## a shorted capacitor of wurtzite Al0.67Sc0.33N (0001) between Pt(111) electrodes, 8 cation planes thick, ordered alloy with zigzag chains of the rarer cation, fcc Pt strained to fit the film, abrupt single-domain model, with Sc in place of all the outermost cations at its top interface, polarized away from the top interface
RPBE on r2SCAN+rVV10 geometries results
remark: not checked against measurements
change in the top electron barrier on going from the stoichiometric to the off-stoichiometric interface: 0.39 eV

## SiH₂Br₂* dissociation to SiHBr₂* + H* over Si-terminated HfSi(210) (lattice constants b < c < a)
rev-vdW-DF2 results
remark: not checked against measurements
ΔE of reaction with adsorbates at infinite separation: -0.15 eV

## bare CoSi2(111), ending in a Si-Co-Si trilayer, B atom (bonded to 3 H, and to Si and Co of the surface) of intact adsorbed BH3, coverage 0.91 per nm²
r2SCAN ΔSCF on r2SCAN+rVV10 geometries results
remark: not checked against measurements
XPS chemical shift of B 1s vs. B bonded to 3 H in BH₃(g) (adsorbate-free surface work function added): -5.39 eV
boron 1s chemical shift (initial-state part, relative to boron bonded to 3 H in BH₃ vapour, after adding the work function of the surface without adsorbates): -0.46 eV
final-state (FS) term of the B 1s CLS (ref. B bound to 3 H in BH₃ gas, adsorbate-free surface WF added): -4.93 eV

## α-cristobalite SiO2(101) with 4.9 single silanols per nm², reaction O-SiI3* + H2O → O-SiI2(OH)* + HI (co-reactant's ligand exchange; following O-H* + SiI4 → O-SiI3* + HI; the grafted Si is bonded to one O of the surface), 1.63 nm² cell
transition-state theory on RPBE//r2SCAN+rVV10 results
remark: r2SCAN+rVV10 missed its lab check on barriers
log10 of the barrier-crossing rate in s⁻¹ per vacant site from the gas phase at 100 °C and 1 Torr: -8.4
log10 of the barrier-crossing rate in s⁻¹ per vacant site from the gas phase at 200 °C and 1 Torr: -6.5
log10 of the barrier-crossing rate in s⁻¹ per vacant site from the gas phase at 300 °C and 1 Torr: -5.2
log10 of the barrier-crossing rate in s⁻¹ per vacant site from the gas phase at 400 °C and 1 Torr: -4.3
log10 of the first-order rate constant in s⁻¹ for barrier crossing from the adsorbed state at 100 °C: -2.0
log10 of the first-order rate constant in s⁻¹ for barrier crossing from the adsorbed state at 200 °C: 0.8

## fluorinated monoclinic ZrO2(-111), with 18.0 F per nm², ligand transfer F* + B(CH3)3 → CH3* + BF(CH3)2, which hands CH3 to a top Zr atom (originally bonded to 5 F and 3 O), 1.33 nm² cell
r2SCAN+rVV10 results
remark: not checked against measurements; the starting site has a lower form; the surface is metastable, as it has a lower form
adsorption energy before reaction (negative if bound): -0.40 eV
energy of reaction between the separated reactants and the separated products: 0.72 eV
reaction energy from the separated reactants to the adsorbed products, before desorption: 0.52 eV
ΔE_des of the gaseous product: 0.20 eV

## aqueous reaction H14F2Si10 (SMILES F[Si]1(F)[SiH]2[SiH2][SiH]3[SiH2][SiH]([SiH2]2)[SiH2][SiH]1[SiH2]3) + S(O)2(OH)(OOH) → H14F2OSi10 (SMILES F[Si]1(F)O[SiH]2[SiH2][SiH]3[SiH2][SiH]([SiH2]2)[SiH2][SiH]1[SiH2]3) + H2SO4, undissociated molecules at 1 mol/L in pure water, no explicit solvent
ωB97M-V/C-PCM//B3LYP-D4 results
remark: checked against only a few measurements
ΔrG(25 °C): -542.4 kJ/mol

## initially bare Cu(110), then modified (added Cl: 5.6 per nm²), recoil ejection of Cl from the surface, kick along the outward normal to the Cl atom, which has 2 Cl-Cu bonds to the surface and is outermost, 0.72 nm² cell at 0 K, one trajectory after a recoil of 4.052 eV
r2SCAN molecular dynamics results
ΔE_pot(t = 13.05 fs): 0.88 eV
ΔE_pot(t = 24.71 fs): 1.79 eV
ΔE_pot(t = 42.17 fs): 2.63 eV
ΔE_pot(t = 64.97 fs): 3.18 eV
ΔE_pot(t = 87.19 fs): 3.34 eV

## Ru replacing Sc at the coincidence heterointerface of Al₃Sc(111) and the N-terminated (111) face of TiN, substituting on the most open Sc site, one solute atom per 0.87 nm², matched at 1:4 surface cells, rotated by 0°, TiN strained by -3.4% and -3.4%
DFT-r2SCAN results
remark: not checked against measurements; an idealized interface, with no sites tried inside the TiN
segregation energy relative to a substitutional site in bulk Al₃Sc (negative = favorable segregation): -0.44 eV